Simulation summary

crystal & case & theory & remark & result \\
\hline
amorphous In-Ga oxide (In:Ga = 1:5) & Ga atom (bonded to 4 O; 3.87 Å from the defect) (the higher in shift of 2 such) at an O vacancy (charge +2; the missing O was bonded to 3 Ga; nearest metals Ga at 1.8 Å, Ga at 1.9 Å, Ga at 3.3 Å, Ga at 3.5 Å and Ga at 3.6 Å) & r2SCAN & not checked against measurements; a learned potential made the glass; includes a lasting rearrangement of the glass; without the cell's charged background, about 0.2 eV higher per unit of positive charge; with the core hole its sign may differ & initial-state Ga 1s binding-energy shift (relative to its element's mean in the defect-free film) 0.72 eV; initial-state Ga 1s binding-energy shift (relative to the same atom without the defect) 0.79 eV \\
amorphous In-Ga-Zn-O (In:Ga:Zn = 1:2:1) & Ga atom (bonded to 4 O; 3.11 Å from the defect) at interstitial H (charge -1; as a hydroxyl; nearest metals Zn at 2.3 Å, Zn at 2.4 Å, Ga at 2.6 Å, Zn at 2.8 Å and Ga at 3.1 Å) & r2SCAN & not checked against measurements; a learned potential made the glass; metals trap two of the electrons, and in HSE06 such forms are almost never as stable as charge +1; without the cell's charged background, about 0.2 eV higher per unit of positive charge; with the core hole its sign may differ & initial-state Ga 1s binding-energy shift (relative to its element's mean in the defect-free film) -0.27 eV; initial-state Ga 1s binding-energy shift (relative to the same atom without the defect) -0.06 eV \\
amorphous In-Ga-Zn-O (In:Ga:Zn = 2:3:1) & Ga atom (bonded to 5 O; 3.55 Å from the defect) at an O vacancy holding one H (charge -1; as H on metal; the missing O was bonded to 2 In and 2 Ga; nearest metals In at 1.6 Å, In at 2.1 Å, Ga at 2.2 Å, Ga at 2.3 Å and Zn at 3.4 Å) & r2SCAN & not checked against measurements; a learned potential made the glass; metals trap two of the electrons, and in HSE06 such forms are almost never as stable as charge +1; without the cell's charged background, about 0.2 eV higher per unit of positive charge; with the core hole its sign may differ & initial-state Ga 1s binding-energy shift (relative to its element's mean in the defect-free film) 0.10 eV; initial-state Ga 1s binding-energy shift (relative to the same atom without the defect) 0.01 eV \\
amorphous InGaZnO$_4$ cooled from the melt at 3 K/ps & Ga atom (bonded to 4 O; to 5 O without the defect; 2.75 Å from the defect) at an O vacancy with one H 3.7 Å away (charge -1; as H on metal; the missing O was bonded to 1 In, 1 Ga and 2 Zn; the metals nearest to the vacant site are Ga at 1.2 Å, Ga at 1.7 Å, Ga at 2.8 Å, Zn at 3.0 Å and In at 3.3 Å) & r2SCAN & not checked against measurements; a learned potential made the glass; it may ionize in a larger cell; metals trap two of the electrons, and in HSE06 such forms are almost never as stable as charge +1; without the cell's charged background, about 0.2 eV higher per unit of positive charge; with the core hole its sign may differ & initial-state Ga 1s binding-energy shift (relative to its element's mean in the defect-free film) -0.01 eV; initial-state Ga 1s binding-energy shift (relative to the same atom without the defect) 0.07 eV \\
gallium zinc oxide (amorphous, 1 Ga per 1 Zn) & Ga atom (bonded to 4 O; 3.05 Å from the defect) at an O vacancy (charge 0; the missing O was bonded to 2 Ga and 1 Zn; nearest metals Ga at 1.7 Å, Zn at 1.9 Å, Ga at 2.9 Å, Ga at 3.0 Å and Ga at 3.6 Å) & r2SCAN & not checked against measurements; a learned potential made the glass; includes a lasting rearrangement of the glass; with the core hole its sign may differ & initial-state Ga 1s binding-energy shift (relative to its element's mean in the defect-free film) 0.25 eV; initial-state Ga 1s binding-energy shift (relative to the same atom without the defect) 0.14 eV \\
gallium zinc oxide (amorphous, 5 Ga per 1 Zn) & Ga atom (neighbours O at 1.85, 1.87, 1.92, 1.96 and 2.07 Å; nearest metal Ga at 2.89 Å), melt-quench model no. 6, without defects & r2SCAN & not checked against measurements; a learned potential made the glass & initial-state Ga 1s binding-energy shift (relative to its element's mean in the defect-free film) -0.34 eV \\
indium gallium oxide (amorphous, 1 In per 2 Ga) & Ga atom (bonded to 4 O; 3.25 Å from the defect) at an O vacancy holding one H (charge +1; as H on metal; the missing O was bonded to 3 Ga; nearest metals Ga at 1.9 Å, Ga at 2.3 Å, Ga at 2.7 Å, Ga at 2.9 Å and Ga at 2.9 Å) & r2SCAN & not checked against measurements; a learned potential made the glass; without the cell's charged background, about 0.2 eV higher per unit of positive charge; with the core hole its sign may differ & initial-state Ga 1s binding-energy shift (relative to its element's mean in the defect-free film) -0.33 eV; initial-state Ga 1s binding-energy shift (relative to the same atom without the defect) 0.03 eV \\
gallium zinc oxide (amorphous, 2 Ga per 1 Zn) & Ga atom (neighbours O at 1.87, 1.88, 1.99 and 2.00 Å; H at 1.63 Å; nearest metal Ga at 2.89 Å; 1.63 Å from the defect) at an O vacancy holding one H (charge -1; as H on metal; the missing O was bonded to 2 Ga and 1 Zn; nearest metals Zn at 1.8 Å, Ga at 1.8 Å, Ga at 2.4 Å, Ga at 3.0 Å and Ga at 3.2 Å) & r2SCAN & not checked against measurements; a learned potential made the glass; it may ionize in a larger cell; metals trap two of the electrons; without the cell's charged background, about 0.2 eV higher per unit of positive charge; with the core hole its sign may differ & initial-state Ga 1s binding-energy shift (relative to its element's mean in the defect-free film) 0.02 eV; initial-state Ga 1s binding-energy shift (relative to the same atom without the defect) 0.17 eV \\
gallium zinc oxide (amorphous, 1 Ga per 2 Zn) & Ga atom (bonded to 4 O; 3.46 Å from the defect) at an O vacancy (charge 0; the missing O was bonded to 1 Ga and 2 Zn; nearest metals Ga at 1.5 Å, Zn at 1.5 Å, Zn at 1.9 Å, Ga at 3.0 Å and Zn at 3.3 Å) & r2SCAN & not checked against measurements; a learned potential made the glass; with the core hole its sign may differ & initial-state Ga 1s binding-energy shift (relative to its element's mean in the defect-free film) 0.35 eV; initial-state Ga 1s binding-energy shift (relative to the same atom without the defect) 0.00 eV \\
amorphous In-Ga oxide (In:Ga = 2:1) & Ga atom (bonded to 4 O; 3.11 Å from the defect) at interstitial H (charge -1; as H on metal; nearest metals Ga at 1.6 Å, In at 2.1 Å, Ga at 3.0 Å, Ga at 3.1 Å and Ga at 3.4 Å) & r2SCAN & not checked against measurements; a learned potential made the glass; usually not the lowest form at this charge; without the cell's charged background, about 0.2 eV higher per unit of positive charge; with the core hole its sign may differ & initial-state Ga 1s binding-energy shift (relative to its element's mean in the defect-free film) -0.09 eV; initial-state Ga 1s binding-energy shift (relative to the same atom without the defect) 0.08 eV \\
amorphous In-Ga-Zn-O (In:Ga:Zn = 1:4:1) & Ga atom (bonded to 4 O; to 5 O without the defect; 2.39 Å from the defect) at an O vacancy holding two H (charge +2; as one H on metal and a hydroxyl; the missing O was bonded to 3 Ga and 1 Zn; nearest metals Ga at 1.8 Å, Ga at 2.0 Å, Ga at 2.4 Å, Zn at 2.7 Å and Ga at 3.5 Å) & r2SCAN & not checked against measurements; a learned potential made the glass; without the cell's charged background, about 0.2 eV higher per unit of positive charge; with the core hole its sign may differ & initial-state Ga 1s binding-energy shift (relative to its element's mean in the defect-free film) 0.40 eV; initial-state Ga 1s binding-energy shift (relative to the same atom without the defect) 0.43 eV \\
amorphous Ga$_2$O$_3$ & Ga atom (bonded to 5 O; 3.56 Å from the defect) at an O vacancy holding one H (charge -1; as H on metal; the missing O was bonded to 3 Ga; nearest metals Ga at 1.6 Å, Ga at 1.9 Å, Ga at 2.1 Å, Ga at 3.2 Å and Ga at 3.4 Å) & r2SCAN & not checked against measurements; a learned potential made the glass; metals trap two of the electrons; without the cell's charged background, about 0.2 eV higher per unit of positive charge; with the core hole its sign may differ & initial-state Ga 1s binding-energy shift (relative to its element's mean in the defect-free film) 0.42 eV; initial-state Ga 1s binding-energy shift (relative to the same atom without the defect) 0.05 eV \\